compound & case & method & remark & thermochemical threshold energy at 0 K [eV] \\
\hline
SiCl3⁺ formation from gas-phase SiFCl3 (e⁻ + SiFCl3 → SiCl3⁺ + F + 2e⁻) & - & CCSD(T)//ωB97X-D3(BJ) & not checked against measurements & 14.50 \\
GaHI⁺ formation from gas-phase GaH2I (e⁻ + GaH2I → GaHI⁺ + H + 2e⁻) & - & PBE0-D3(BJ)//ωB97X-D3(BJ) & not checked against measurements & 10.32 \\
the gas-phase dissociative ionization e⁻ + AlHEt → AlH + C2H5⁺ + 2 e⁻ & - & PBE0-D3(BJ)//ωB97X-D3(BJ) & not checked against measurements & 9.97 \\
gas-phase dissociative ionization e⁻ + SiH3(NHtBu) → SiH2(NHtBu)⁺ + H + 2 e⁻ & - & r2SCAN-D4//ωB97X-D3(BJ) & not checked against measurements & 9.94 \\
CH3⁻ + CO fragmentation channel in DEA to gaseous CH3CO & parent molecule: acetyl radical & r2SCAN-D4//ωB97X-D3(BJ) & not checked against measurements & 0.79 \\
the gas-phase dissociative ionization e⁻ + RuCpEt → RuCp + C2H5⁺ + 2 e⁻ & - & B2GP-PLYP-D3(BJ)//ωB97X-D3(BJ) & not checked against measurements & 11.29 \\
electron-impact ion-pair formation from gas-phase Nb(SH) giving Nb⁺ + SH⁻ & - & r2SCAN-D4//ωB97X-D3(BJ) & not checked against measurements; an atom's spin-orbit lowering may be too small & 8.42 \\
gas-phase ion-pair dissociation e⁻ + SO2 → SO⁺ + O⁻ + e⁻ & - & B2GP-PLYP-D3(BJ)//ωB97X-D3(BJ) & not checked against measurements & 14.32 \\
NSi2H6⁺ (rearranged structure) + GaCl2⁻ ion-pair channel of electron collisions with GaCl2(NSi2H6) in the gas phase & - & ωB97M-V//ωB97X-D3(BJ) & not checked against measurements & 6.51 \\
the gas-phase dissociative ionization e⁻ + PH2(NH2) → PH(NH2)⁺ + H + 2 e⁻ & - & B2GP-PLYP-D3(BJ)//ωB97X-D3(BJ) & not checked against measurements & 10.44 \\
loss of F⁻ from BFI on gas-phase electron attachment to leave neutral BI & - & PBE0-D3(BJ)//ωB97X-D3(BJ) & not checked against measurements & 2.59 \\
PHBr⁺ formation from gas-phase PH2Br (e⁻ + PH2Br → PHBr⁺ + H + 2e⁻) & - & r2SCAN-D4//ωB97X-D3(BJ) & not checked against measurements & 12.20 \\
gas-phase dissociative ionization e⁻ + WF5(NEt2) → WF5⁺ + NEt2 + 2 e⁻ & - & r2SCAN-D4//ωB97X-D3(BJ) & not checked against measurements & 11.97 \\
gas-phase dissociative ionization e⁻ + ZrCpF3 → ZrF3⁺ + Cp + 2 e⁻ & - & B2GP-PLYP-D3(BJ)//ωB97X-D3(BJ) & not checked against measurements & 12.25 \\
gas-phase ion-pair dissociation e⁻ + GeClI3 → GeClI2⁺ + I⁻ + e⁻ & - & r2SCAN-D4//ωB97X-D3(BJ) & not checked against measurements & 7.17 \\
gas-phase dissociative electron attachment e⁻ + TiCpCl → TiCl⁻ + Cp & - & CCSD(T)//ωB97X-D3(BJ) & not checked against measurements & 3.60 \\